Simulation summary

Within GGA-PBE, In6PNAs2Sb2 in P1 is found to have an energy of mixing from In3PAsSb and In3NAsSb in the Cm structure of 6.132 meV/atom.